Calculated properties

La₃P₃SeSr₃Te₂ (space group No. 8) was studied in HSE06 (remark: doubtful: it includes the strain energy of another functional's geometry), where its ΔE_mix vs. R3m SrLaPSe and R3m SrLaPTe equals 8.729 meV atom⁻¹.